Simulation summary

| compound | space group | system | method | remark | result |
|---|---|---|---|---|---|
| As<sub>2</sub>CaNi<sub>2</sub>Y | P-3m1, No. 164 | - | r2SCAN | - | mean density of states in a window of roughly ±0.2 eV centred on E<sub>F</sub> 0.368 states/eV per atom; ħω_p (directional average) 3.536 eV; intraband plasma frequency ω<sub>p</sub> (E ∥ ab) 4.317 eV; ħω_p,c 0.492 eV; direction-averaged ρλ 23.98 10⁻¹⁶ Ω m²; ab-plane ρ × λ 16.08 10⁻¹⁶ Ω m² |
| CaMgAgAuCd | C2221 | on the lattice of CaMgAgAuZn | WC | - | mean density of states in a window of roughly ±0.2 eV centred on E<sub>F</sub> 0.485 states/eV per atom |
| Mo<sub>4</sub>NbSi | Amm2, No. 38 | -1% uniaxial strain along [001] | r2SCAN+SOC | - | mean density of states in a window of roughly ±0.2 eV centred on E<sub>F</sub> 0.780 states/eV per atom; E<sub>strained</sub> − E<sub>unstrained</sub> 1.115 meV per atom; tension-positive uniaxial stress -2.297 GPa |
| CuLi<sub>4</sub>Si | P4/mmm, No. 123 | on the lattice of Au4CuSi | HSE06 | - | mean density of states in a window of roughly ±0.2 eV centred on E<sub>F</sub> 0.313 states/eV per atom |
| B<sub>2</sub>CNi<sub>2</sub>Y | I4/mmm, No. 139 | -1.2% biaxial strain in the (100) plane | TASK | - | mean density of states in a window of roughly ±0.2 eV centred on E<sub>F</sub> 0.436 states/eV per atom |
| CaZn3Al | I4mm | at 2 GPa | PBEsol+D3(BJ) | - | mean density of states in a window of roughly ±0.2 eV centred on E<sub>F</sub> 0.410 states/eV per atom |
| V6IrAl | Pm-3 | - | AM05 | - | mean density of states in a window of roughly ±0.2 eV centred on E<sub>F</sub> 0.942 states/eV per atom |
| Heusler Ru<sub>2</sub>SiV | - | at 10 GPa | LDA | not the ground state | mean density of states in a window of roughly ±0.2 eV centred on E<sub>F</sub> 1.009 states/eV per atom; average Fermi velocity 1.965 10⁵ m/s; spin polarization around the Fermi energy 34.98 %; largest local magnetic moment (spin contribution) 0.471 μB |
| Al<sub>5</sub>MoTi<sub>2</sub> | Pmmm, No. 47 | - | HSE12s | - | mean density of states in a window of roughly ±0.2 eV centred on E<sub>F</sub> 0.367 states/eV per atom |
| SrPdSi3 | I4mm | - | HSE06 | - | mean density of states in a window of roughly ±0.2 eV centred on E<sub>F</sub> 0.281 states/eV per atom |
| KSi | P3m1, No. 156 | - | HSE06+D3(BJ) | - | mean density of states in a window of roughly ±0.2 eV centred on E<sub>F</sub> 0.256 states/eV per atom; average Fermi velocity 3.927 10⁵ m/s |
| Al<sub>3</sub>Cu<sub>2</sub> | P-3m1, No. 164 | +3.6% shear strain between [11-20] and [0001] | PBEsol | - | mean density of states in a window of roughly ±0.2 eV centred on E<sub>F</sub> 0.260 states/eV per atom; E<sub>strained</sub> − E<sub>unstrained</sub> 3.166 meV per atom; shear stress 1.769 GPa |